First-principles data

compound	space group	case	theory	remark	result
Co	P63/mmc	cleavage through a sheet of Ir on Co sites in the (0001) plane, 4.78 Ir per nm² or 1 per 4 primitive cells of the plane, neutral cell, cut between atomic planes 1.98 Å apart	PBEsol	-	cohesive stress at a rigid separation of 0.25 Å 29.0 GPa; cohesive stress at a rigid separation of 0.45 Å 35.6 GPa; cohesive stress at a rigid separation of 0.52 Å 36.0 GPa; cohesive stress at a rigid separation of 0.65 Å 35.1 GPa; cohesive stress at a rigid separation of 0.9 Å 29.9 GPa; cohesive stress at a rigid separation of 1.4 Å 17.4 GPa
single W adatom on Al(111) with Zr in a quarter of its top layer	-	-	r²SCAN+rVV10	the adatom is only metastable, as it can enter the surface; the adatom is metastable, as it's lower once it enters or rearranges the surface; functionals disagree on its spin; the added element's arrangement is assumed	adatom–surface-atom exchange energy -2.935 eV
wurtzite GaN	P63mc	B on Ga's site next to Cd on Ga's site, charge 0, spin 1/2, about C1 symmetry, nucleus: Cd with 4 N at 2.14 to 2.35 Å, part of the defect, 2.35 Å from the atom with the most spin	r²SCAN on HSE06 geometries	the isotropic part lacks core polarization	Fermi contact coupling constant of ¹¹¹Cd 324 MHz; axial part (A∥ − a_iso)/2 of the cadmium-111 hyperfine interaction -34.1 MHz
gaseous GeH(OMe)	-	name: hydrido(methoxo)germanium	G0W0@ωB97X-D3(BJ)//ωB97X-D3(BJ)	-	ionisation energy of occupied level 1, counted from the highest, degenerate levels grouped 9.4 eV; ionisation energy of occupied level 2, counted from the highest, degenerate levels grouped 11.1 eV; ionisation energy of occupied level 3, counted from the highest, degenerate levels grouped 14.3 eV; ionisation energy of occupied level 4, counted from the highest, degenerate levels grouped 15.4 eV; ionisation energy of occupied level 5, counted from the highest, degenerate levels grouped 15.6 eV; ionisation energy of occupied level 6, counted from the highest, degenerate levels grouped 17.7 eV
ferroelectric LiTaO3	R3c, rhombohedral	scandium-for-tantalum substitution	r²SCAN	-	unpaired-spin count for q = +2 0.0; unpaired-spin count for q = +1 1; unpaired-spin count for q = 0 0.0; unpaired-spin count for q = -1 1; unpaired-spin count for q = -2 0.0
2H-AlN	-	defect pair of interstitial hydrogen and a nitrogen-site vacancy, charge -1, C1 but nearly Cs symmetry, local vibrational mode: the highest of 3	RPBE at r²SCAN's lattice	-	harmonic vibrational frequency 2095 1/cm
cubic Sc2O3	Ia-3, cubic	defect pair of a nitrogen-for-oxygen substitution and an aluminum-for-scandium substitution, charge +4, C1 symmetry, local vibrational mode: the highest of 6 found about its light atoms	RPBE at r²SCAN's lattice	its lab check passed, but had no case like this	harmonic vibrational frequency 1192 1/cm
gaseous ZrCpBr	-	name: bromo(cyclopentadienyl)zirconium	binary-encounter-Bethe (BEB) theory on G0W0 levels//ωB97X-D3(BJ)	not checked against measurements	total electron-impact ionization cross section at 50 eV 21.8 Å²; total electron-impact ionization cross section at 70 eV 22.2 Å²; total electron-impact ionization cross section at 100 eV 21.0 Å²; total electron-impact ionization cross section at 200 eV 16.1 Å²; total electron-impact ionization cross section at 500 eV 9.22 Å²; total electron-impact ionization cross section at 1000 eV 5.53 Å²
reaction SiH2Cl2* → SiH2Cl* + Cl* on Si-terminated MnP-type RhSi(011) (axes b < a < c) precovered with 4.4 CH2CHCH2 per nm²	-	lateral cell area: 1.58 nm²	optB88-vdW//rev-vdW-DF2	not checked against measurements; the layer rearranges into a higher form than its reference, and a lower one may exist	reaction energy for separately adsorbed reactants and products 0.05 eV
magnesium-containing Σ = 3 (111)[1-10] symmetrical tilt (coherent twin) boundary in face-centred cubic Ir	-	sitting substitutionally on Ir positions, solute excess counted as 1.3 solute atoms per nm²	r²SCAN	-	nearest-neighbor Mg-Ir distance (shortest) 2.73 angstrom; QTAIM (Bader) atomic charge of the Mg solute 1.64 e; GB expansion along the plane normal, referenced to the clean GB 0.00 angstrom
zinc-blende AlAs	-	silver interstitial migration, path: the lowest for long-range travel, charge +1	PBEsol	not checked against measurements	E_m 0.31 eV
V at the Σ9 (114)[1-10] symmetric tilt grain boundary in bcc Mo	-	one solute atom per 0.84 nm²	r²SCAN	this method missed its lab check	energy change on moving the solute from a substitutional site in bulk Mo to the most stable segregation site -0.12 eV
rutile TiO2	-	defect pair of a fluorine-for-oxygen substitution and a fluorine-for-oxygen substitution, charge 0, spin 1, about C2 symmetry, nucleus: O with 3 Ti at 1.87 to 2.03 Å, 2.03 Å from the atom with the most spin, mean of 2 alike	HSE06	-	isotropic hyperfine interaction with the oxygen-17 nucleus 3.01 MHz; ¹⁷O anisotropic hfi parameter (A∥ − a)/2 -1.36 MHz; Voronoi atomic spin population ρ 0.014 electrons; integrated s spin density inside the atomic PAW sphere -0.001 electrons; N_p↑ − N_p↓ in the atom's PAW sphere -0.008 electrons
α-AlF3(01-12) at its fivefold-coordinated site	-	ligand transfer F* + AlCl(CH3)2 → Cl* + AlF(CH3)2, which hands Cl to a top Al atom (originally bonded to 5 F; already with 2 Cl in place of as many F), A = 1.92 nm² per surface cell	r²SCAN+rVV10	this method missed its lab check on barriers; a higher saddle may lie on the way; a lower path may exist; other bonds change too; the barrier may be largely the molecule's release from another site; the ligand ends on another atom	effective activation energy E_a,eff (largest uphill climb from any state to a later one, desorption included) 2.83 eV
diamond cubic Si	-	defect pair of a sulfur substitutional and a platinum substitutional, charge -1, spin 1/2, about Cs symmetry, nucleus: Si with 4 Si at 2.36 to 2.39 Å, 4.03 Å from the atom with the most spin, mean of 2 alike	r²SCAN on HSE06 geometries	this charge is never the stable one	Voronoi atomic spin population ρ 0.018 electrons
the gas-phase dissociative electron attachment e⁻ + Nb(NtBu)Cl → NbCl + NtBu⁻	-	-	CCSD(T)//ωB97X-D3(BJ)	not checked against measurements; some of this molecule's thresholds have a large triples correction	0 K thermochemical limit for the reaction 5.44 eV
α-Al2O3	-	defect pair of a lanthanum-for-aluminum substitution and a fluorine-for-oxygen substitution, charge +1, atom: O with 3 Al at 1.84 to 1.92 Å and 1 La at 2.47 Å, 2.5 Å from the defect	PBEsol ΔSCF on r²SCAN geometries	such values missed their lab check	change in oxygen 1s binding energy from its perfect-crystal value -0.04 eV
a-La2O3/a-HfO2 interface with a nearby oxygen vacancy	-	d = 0.5 Å from interface 1 into a-La2O3, first shell 1 Hf / 3 La	HSE06	one site in one model; the glass itself may hold the carrier; this method missed its lab check	-1/-2 trap level above the valence band edge of amorphous HfO2 5.24 eV; CTL (-1/-2) depth below the a-HfO2 CBM 0.31 eV
the reaction SiI4* → SiI3* + I* on Si-terminated ZrSi2(021) (axes c < a < b)	-	-	rev-vdW-DF2	it probably has a faster way to split	breaking Si-I bond distance at the TS 3.29 angstrom; absolute value of the transition-state imaginary frequency, frozen slab 39 1/cm; Bader charge on the adsorbate in the transition state (net) -0.69 e; zero-point energy correction to the forward activation energy -0.01 eV
a-Al2O3/(-201) β-Ga2O3 heterostructure	-	O atom (bonded to 3 Al at 1.73 to 2.15 Å; 4.5 Å from the defect's centre; 3.4 Å into the amorphous Al2O3 from the interface) at an O vacancy (charge 0; 2.6 Å into the amorphous Al2O3 from the interface) in a stack	PBEsol ΔSCF on HSE06 geometries	atoms' shifts narrowly missed their lab check; one small model of the interface; the glass has partly ordered; includes this model's interface dipole	ΔE_B(O 1s) relative to the mean line in defect-free β-Ga2O3 -0.06 eV; initial-state part of the O 1s shift (relative to the mean line inside the β-Ga2O3 without the defect) -0.91 eV; final-state (screening) part of the O 1s shift (relative to the mean line inside the β-Ga2O3 without the defect) 0.85 eV
bare β-Si3N4 (10-10) surface	-	surface Si atom (bonded to 3 N, and to N of the adsorbate; 0.2 Å above the adsorbate-free surface's top heavy atom) beside intact adsorbed NH3, at a coverage of 0.76/nm²	PBEsol ΔSCF on r²SCAN+rVV10 geometries	its lab check passed, but had no case like this	E_B(Si 2p3/2) (adsorbate-free surface E_vac = 0, calibrated to one experimental line) 108.17 eV; ΔE_B(Si 2p3/2) relative to the substrate line 0.90 eV
reaction MoCp2* + H* → Mo(Cp)* + CpH* on Si-terminated Mo3Si(110)	-	-	harmonic transition-state theory on rev-vdW-DF2	this method missed its lab check on barriers; an adsorbate's ring lies on the surface, and has nearly left its metal; the saddle is only one stage's, and another may be higher; DFT didn't follow the whole path	log10 of the forward reaction rate per site in s⁻¹ at unit coverages and 200 °C 5.9; log10 of the forward reaction rate per site in s⁻¹ at unit coverages and 300 °C 7.3; log10 of the forward reaction rate per site in s⁻¹ at unit coverages and 400 °C 8.3
the reaction TiCl3* → TiCl2* + Cl* on Si/Ti-terminated Ti5Si3(0001)	-	-	r²SCAN+rVV10//rev-vdW-DF2	the same calculation in rev-vdW-DF2 missed its lab check; run without spin, with rev-vdW-DF2's change with spin added; the program warned about an electronic state	activation barrier relative to the adsorbed reactant 0.42 eV
reaction Rh(CH2CHCHCH2)(Cp)* → Rh(Cp)* + CH2CHCHCH2* on Rh(211) precovered with 1.7 (Cp) per nm²	-	lateral cell area: 1.78 nm²	harmonic transition-state theory on optB88-vdW//rev-vdW-DF2	the same calculation in rev-vdW-DF2 missed its lab check on clean surfaces' barriers; the layer rearranges into a higher form than its reference, and a lower one may exist; the search may have missed a lower arrangement of the layer; may be too fast, as any rise to the separated fragments isn't counted	log10 k_f(200 °C) in s⁻¹ 8.9; log10 k_f(300 °C) in s⁻¹ 9.6; log10 k_f(400 °C) in s⁻¹ 10.1; log10 of the reactive uptake coefficient at 300 °C, excluding site blocking by the layer 0.0
reaction Hf(N(CH3)2)3(NH2)* → Hf(N(CH3)2)3(NH)* + H* on Hf/N-terminated HfN(100)	-	-	harmonic transition-state theory on RPBE//rev-vdW-DF2	-	log10 k_f(200 °C) in s⁻¹ 1.2; log10 k_f(300 °C) in s⁻¹ 3.3; log10 k_f(400 °C) in s⁻¹ 4.8; log10 k_b (s⁻¹ per site, unit coverages) at 300 °C -5.3
hexagonal Hf	P63/mmc, hexagonal	potassium substitutional	r²SCAN	-	K site moment, m(K) 0 Bohr magnetons; Ω_rel 8.8 Å³; shortest K-Hf interatomic distance 3.21 angstrom
4H-SiC	P63mc	interstitial Co, 4H polytype, charge -1, atom: C with 4 Si at 1.87 to 1.89 Å, 4.8 Å from the defect	PBEsol ΔSCF on r²SCAN geometries	such values missed their lab check	C 1s binding energy shift with respect to the corresponding site in the pristine bulk -0.37 eV; C 1s core-level binding energy shift relative to the average over C sites in the perfect crystal -0.34 eV
Ru(tmm)(CO)3 adsorbed on Al/Ru-terminated RuAl(110)	-	tmm: trimethylenemethane	optB88-vdW//rev-vdW-DF2	the same calculation in rev-vdW-DF2 missed its lab check on binding energies; a pose with a barely broken bond is lower; some starts fell apart, so it may be short-lived	harmonic Gibbs free energy of adsorption at 10 Pa and 200 °C -1.45 eV; harmonic Gibbs free energy of adsorption at 10 Pa and 300 °C -1.14 eV; harmonic Gibbs free energy of adsorption at 10 Pa and 400 °C -0.83 eV
rock-salt MgO	-	defect pair of a sodium-for-magnesium substitution and a nitrogen-for-oxygen substitution, charge +1, spin 1/2, about Cs symmetry, nucleus: O with 6 Mg at 2.09 to 2.15 Å, 2.71 Å from the atom with the most spin, mean of 2 alike	r²SCAN on HSE06 geometries	this charge is never the stable one	Voronoi atomic spin population ρ 0.029 electrons
gas-phase dissociative electron attachment e⁻ + LaEt2(OH) → LaEt(OH) + C2H5⁻	-	-	ωB97M-V//ωB97X-D3(BJ)	not checked against measurements	0 K thermochemical limit for the reaction 2.87 eV
gaseous AlC7H23N2Si2 in the saturated vapor over solid Al2(hmds)2(Me)2(NH2)2	-	molecular crystal, space group P21/c, 2 formula units per primitive cell, hypothetical packing copied from the Ga analogue	rev-vdW-DF2	this method missed its lab check on differences between like compounds; melting and decomposition are ignored; this method overstates metal-organics' vapor pressures, on average over tenfold; a very soft mode may overstate the entropy and pressure; this functional's sublimation energies depend on the pseudopotentials	mole fraction at T(P_vap = 1 Torr) 7.4e-05
unmodified silver (111)	-	ordered monolayer of the carboxylic acid C11H5F17O2 (R-COOH → RCOO* + ½ H2, R = 1H,1H,2H,2H-perfluorodecyl)	r²SCAN+rVV10 on rev-vdW-DF2 geometries	not checked against measurements; a small difference, which magnifies errors	reaction energy ΔE_r per molecule inserted into the monolayer (from 2.32 to 2.78 molecules/nm², negative if downhill) -1.3 eV; reaction energy ΔE_r per molecule inserted into the monolayer (from 2.78 to 3.47 molecules/nm², negative if downhill) -1.6 eV